{"formula": "Si3Ge in the P-4m2 structure with 2.08% substitution of Si by In (7.5×10²⁰ cm⁻³)", "case": "ordered alloy, periodic array of neutral dopants, site beside 2 Si and 2 Ge, at the undoped r2SCAN lattice, site symmetry mm2, no spin-orbit coupling", "xc": "TASK on r2SCAN geometries", "remark": "not checked against measurements; another form is close in energy, and other methods may prefer it", "VBM position above E_F [eV]": 0.270, "ε_c − ε_F [eV]": 0.909}
{"formula": "B-doped 4H-SiC (P6₃mc, 0.781% of Si sites substituted, 3.8×10²⁰ cm⁻³)", "case": "periodic supercell, dopant charge state q = 0, h site next to 4 C, undoped r2SCAN cell parameters, site point group 3m, SOC not included", "xc": "DFT (r2SCAN)", "remark": "not checked against measurements; another form is close in energy, and other methods may prefer it", "Fermi level depth below the valence band maximum (undoped host, rigid-band approximation, same hole concentration) [eV]": 0.085, "N(E_F) of the undoped host with rigid bands at the same hole concentration [per eV per cm³]": 6.7e+21}
{"formula": "2H-WSe2 (P63/mmc) with 12.5% of the W atoms replaced by Ta (2.0×10²¹ cm⁻³)", "case": "bulk layered host at its undoped r2SCAN+rVV10 lattice constants, regularly spaced neutral dopants, without spin-orbit effects", "xc": "HSE06 on r2SCAN+rVV10 geometries", "remark": "not checked against measurements; the sampled k-points may miss some valleys", "depth of the Fermi level below the VBM (pristine host, same hole density, compensating jellium) [eV]": 0.478}
{"formula": "Si3Ge (P-4m2) with Ga on 6.25% of the Ge sites (7.5×10²⁰ cm⁻³)", "case": "ordered alloy, periodic array of neutral dopants, at the undoped r2SCAN lattice, no spin-orbit coupling", "xc": "DFT (r2SCAN)", "remark": "not checked against measurements", "depth of the Fermi level below the VBM (pristine host, same hole density, compensating jellium) [eV]": 0.284}
{"formula": "bulk SiGe (F-43m) in which 3.12% of the silicon sites are occupied by boron (impurity density 7.3×10²⁰ cm⁻³)", "case": "ordered alloy supercell, periodic charge-neutral doping, pristine r2SCAN lattice constants, SOC not included", "xc": "DFT (r2SCAN)", "remark": "not checked against measurements", "VBM position above E_F [eV]": 0.295, "ε_c − ε_F [eV]": 1.055}
{"formula": "GaAs (F-43m) with C on 1.56% of the As sites (3.4×10²⁰ cm⁻³)", "case": "periodic array of neutral dopants, at the undoped r2SCAN lattice, no spin-orbit coupling", "xc": "LAK on r2SCAN geometries", "remark": "not checked against measurements", "depth of the Fermi level below the VBM (pristine host, same hole density, compensating jellium) [eV]": 0.141}
{"formula": "4H-SiC (P63mc) with B on 2.08% of the Si sites (1.0×10²¹ cm⁻³)", "case": "periodic array of neutral dopants, site beside 4 C (hexagonal), at the undoped r2SCAN lattice, site symmetry 3m, no spin-orbit coupling", "xc": "LAK on r2SCAN geometries", "remark": "not checked against measurements; another form is close in energy, and other methods may prefer it", "Fermi level depth below the valence band maximum (undoped host, rigid-band approximation, same hole concentration) [eV]": 0.165, "N(E_F) of the undoped host with rigid bands at the same hole concentration [per eV per cm³]": 9.2e+21}
{"formula": "Si3Ge in the P-4m2 structure with 1.56% substitution of Ge by In (1.9×10²⁰ cm⁻³)", "case": "ordered alloy supercell, periodic charge-neutral doping, pristine r2SCAN lattice constants, SOC not included", "xc": "LAK on r2SCAN geometries", "remark": "not checked against measurements", "depth of the Fermi level below the VBM (pristine host, same hole density, compensating jellium) [eV]": 0.120}
{"formula": "P63mc phase of GaN incorporating 1.2×10²¹ Zn atoms per cm³ in place of 2.78% of its Ga atoms", "case": "periodic neutral impurities, r2SCAN lattice of the undoped host, spin-orbit coupling neglected", "xc": "LAK on r2SCAN geometries", "remark": "not checked against measurements", "VBM position above E_F [eV]": 0.120, "ε_c − ε_F [eV]": 2.735}
{"formula": "zinc-doped P6₃mc GaN with 2.08% substitution on the gallium sublattice (9.2×10²⁰ dopant atoms/cm³)", "case": "periodic neutral impurities, r2SCAN lattice of the undoped host, spin-orbit coupling neglected", "xc": "HSE06 on r2SCAN geometries", "remark": "not checked against measurements", "VBM position above E_F [eV]": 0.121, "ε_c − ε_F [eV]": 3.217}
{"formula": "heavily aluminum-doped SiGe (F-43m, 1.5×10²¹ dopant atoms/cm³ on 6.25% of the silicon sites)", "case": "ordered alloy supercell, periodic charge-neutral doping, pristine r2SCAN lattice constants, SOC not included", "xc": "LAK on r2SCAN geometries", "remark": "not checked against measurements", "Fermi level depth below the valence band maximum (undoped host, rigid-band approximation, same hole concentration) [eV]": 0.442, "N(E_F) of the undoped host with rigid bands at the same hole concentration [per eV per cm³]": 5.6e+21}
{"formula": "bulk InAs (F-43m) in which 3.7% of the indium sites are occupied by cadmium (impurity density 6.6×10²⁰ cm⁻³)", "case": "ordered neutral dopants, r2SCAN+rVV10 lattice parameters of the pristine host, spin-orbit coupling neglected", "xc": "TASK on r2SCAN geometries", "remark": "not checked against measurements", "depth of the Fermi level below the VBM (pristine host, same hole density, compensating jellium) [eV]": 0.209}
{"formula": "2H-MoSe2 (P63/mmc) with As on 2.08% of the Se sites (6.7×10²⁰ cm⁻³)", "case": "bulk layered crystal, periodic array of neutral dopants, at the undoped r2SCAN+rVV10 lattice, no spin-orbit coupling", "xc": "LAK on r2SCAN+rVV10 geometries", "remark": "not checked against measurements; the sampled k-points may miss some valleys", "depth of the Fermi level below the VBM (pristine host, same hole density, compensating jellium) [eV]": 0.293}
{"formula": "2H-MoTe2 (P63/mmc) with 12.5% of the Mo atoms replaced by Ta (1.6×10²¹ cm⁻³)", "case": "bulk layered host at its undoped r2SCAN+rVV10 lattice constants, regularly spaced neutral dopants, without spin-orbit effects", "xc": "HSE06 on r2SCAN+rVV10 geometries", "remark": "not checked against measurements", "Fermi level depth below the valence band maximum (undoped host, rigid-band approximation, same hole concentration) [eV]": 0.238, "N(E_F) of the undoped host with rigid bands at the same hole concentration [per eV per cm³]": 1.8e+22}
{"formula": "Si3Ge in the P-4m2 structure with 0.694% substitution of Si by Al (2.5×10²⁰ cm⁻³)", "case": "ordered alloy, periodic array of neutral dopants, site beside 2 Si and 2 Ge, at the undoped r2SCAN lattice, site symmetry mm2, no spin-orbit coupling", "xc": "TASK on r2SCAN geometries", "remark": "not checked against measurements; another form is close in energy, and other methods may prefer it", "depth of the Fermi level below the VBM (pristine host, same hole density, compensating jellium) [eV]": 0.164}
{"formula": "bulk InAs (F-43m) in which 3.7% of the arsenic sites are occupied by carbon (impurity density 6.6×10²⁰ cm⁻³)", "case": "ordered neutral dopants, r2SCAN+rVV10 lattice parameters of the pristine host, spin-orbit coupling neglected", "xc": "TASK on r2SCAN geometries", "remark": "not checked against measurements", "depth of the Fermi level below the VBM (pristine host, same hole density, compensating jellium) [eV]": 0.209}
{"formula": "2H-stacked MoSe2 (P63/mmc) in which arsenic substitutes for 1% of the selenium atoms (impurity density 3.2×10²⁰ cm⁻³)", "case": "bulk layered host at its undoped r2SCAN+rVV10 lattice constants, regularly spaced neutral dopants, without spin-orbit effects", "xc": "r2SCAN on r2SCAN+rVV10 geometries", "remark": "not checked against measurements", "Fermi level depth below the valence band maximum (undoped host, rigid-band approximation, same hole concentration) [eV]": 0.180, "N(E_F) of the undoped host with rigid bands at the same hole concentration [per eV per cm³]": 2.7e+21}
{"formula": "2H-stacked WS2 (P63/mmc) in which phosphorus substitutes for 1% of the sulfur atoms (impurity density 3.7×10²⁰ cm⁻³)", "case": "bulk layered host at its undoped r2SCAN+rVV10 lattice constants, regularly spaced neutral dopants, without spin-orbit effects", "xc": "TASK on r2SCAN+rVV10 geometries", "remark": "not checked against measurements", "VBM position above E_F [eV]": 0.253, "ε_c − ε_F [eV]": 1.581}
{"formula": "2H-stacked MoS2 (P63/mmc) in which phosphorus substitutes for 2.08% of the sulfur atoms (impurity density 7.7×10²⁰ cm⁻³)", "case": "bulk layered host at its undoped r2SCAN+rVV10 lattice constants, regularly spaced neutral dopants, without spin-orbit effects", "xc": "r2SCAN on r2SCAN+rVV10 geometries", "remark": "not checked against measurements", "VBM position above E_F [eV]": 0.353, "ε_c − ε_F [eV]": 1.309}
{"formula": "bulk InAs (F-43m) in which 3.12% of the arsenic sites are occupied by silicon (impurity density 5.6×10²⁰ cm⁻³)", "case": "ordered neutral dopants, r2SCAN+rVV10 lattice parameters of the pristine host, spin-orbit coupling neglected", "xc": "DFT (r2SCAN)", "remark": "not checked against measurements", "Fermi level depth below the valence band maximum (undoped host, rigid-band approximation, same hole concentration) [eV]": 0.182, "N(E_F) of the undoped host with rigid bands at the same hole concentration [per eV per cm³]": 4.7e+21}
{"formula": "heavily gallium-doped SiGe (F-43m, 1.5×10²¹ dopant atoms/cm³ on 6.25% of the silicon sites)", "case": "ordered alloy supercell, periodic charge-neutral doping, pristine r2SCAN lattice constants, SOC not included", "xc": "LAK on r2SCAN geometries", "remark": "not checked against measurements", "Fermi level depth below the valence band maximum (undoped host, rigid-band approximation, same hole concentration) [eV]": 0.442, "N(E_F) of the undoped host with rigid bands at the same hole concentration [per eV per cm³]": 5.6e+21}
{"formula": "Si:Al (Fd-3m, [Al] = 3.9×10²⁰ cm⁻³, 0.781% of Si sites)", "case": "periodic neutral impurities, r2SCAN lattice of the undoped host, spin-orbit coupling neglected", "xc": "LAK on r2SCAN geometries", "remark": "not checked against measurements", "VBM position above E_F [eV]": 0.154, "ε_c − ε_F [eV]": 1.229}
{"formula": "bulk InP (F-43m) in which 1.56% of the indium sites are occupied by cadmium (impurity density 3.1×10²⁰ cm⁻³)", "case": "ordered neutral dopants, r2SCAN+rVV10 lattice parameters of the pristine host, spin-orbit coupling neglected", "xc": "DFT (r2SCAN)", "remark": "not checked against measurements", "VBM position above E_F [eV]": 0.109, "ε_c − ε_F [eV]": 1.162}
{"formula": "bulk InP (F-43m) in which 3.7% of the phosphorus sites are occupied by germanium (impurity density 7.3×10²⁰ cm⁻³)", "case": "ordered neutral dopants, r2SCAN+rVV10 lattice parameters of the pristine host, spin-orbit coupling neglected", "xc": "DFT (r2SCAN)", "remark": "not checked against measurements", "depth of the Fermi level below the VBM (pristine host, same hole density, compensating jellium) [eV]": 0.195}